Simulation summary

Formula  Space group  System  Method  Remark  Result
Pd5Zn  P4/mmm  -  vdW-DF3-opt1  -  mean density of states in a window of roughly ±0.2 eV centred on E<sub>F</sub> 1.439 states/eV per atom
rock-salt ScSe  Fm-3m  -1.5% biaxial strain in the (111) plane  HSE06  -  mean density of states in a window of roughly ±0.2 eV centred on E<sub>F</sub> 0.456 states/eV per atom; average v<sub>F</sub> 8.694 10⁵ m/s; elastic strain energy 3.256 meV atom⁻¹; average in-plane stress (tensile positive) -1.795 GPa
Fe2CoPt2Ni  P4mm  -  HSE06  doubtful: the cell isn't fully relaxed  mean density of states in a window of roughly ±0.2 eV centred on E<sub>F</sub> 0.353 states/eV per atom; spin polarization ratio near the Fermi energy -41.83 %; largest atomic spin magnetic moment 3.511 μB
HoSeH  #187  -  r2SCAN  not the ground state  mean density of states in a window of roughly ±0.2 eV centred on E<sub>F</sub> 1.723 states/eV per atom; average v<sub>F</sub> 0.507 10⁵ m/s; spin polarization ratio near the Fermi energy -95.61 %; largest atomic spin magnetic moment 3.818 μB
TiMnFePt  #216  +0.75% (001) biaxial strain  r2SCAN  doubtful  mean density of states in a window of roughly ±0.2 eV centred on E<sub>F</sub> 0.464 states/eV per atom; average v<sub>F</sub> 3.004 10⁵ m/s; spin polarization ratio near the Fermi energy 9.12 %; largest atomic spin magnetic moment 3.745 μB; orbital part of the moment on the most strongly magnetic element 0.027 μB; elastic strain energy 0.797 meV atom⁻¹
MgSnSe<sub>2</sub>  #123  -  LDA (VWN)  -  mean density of states in a window of roughly ±0.2 eV centred on E<sub>F</sub> 0.099 states/eV per atom
MgPd<sub>4</sub>Ag<sub>4</sub>  #139  +3% (110) biaxial strain  r2SCAN  -  mean density of states in a window of roughly ±0.2 eV centred on E<sub>F</sub> 0.312 states/eV per atom; elastic strain energy 7.978 meV atom⁻¹; average in-plane stress (tensile positive) 2.321 GPa
MnNi<sub>5</sub>In<sub>4</sub>  #123  -  PBEsol  -  mean density of states in a window of roughly ±0.2 eV centred on E<sub>F</sub> 0.536 states/eV per atom; spin polarization ratio near the Fermi energy -6.11 %; largest atomic spin magnetic moment 3.395 μB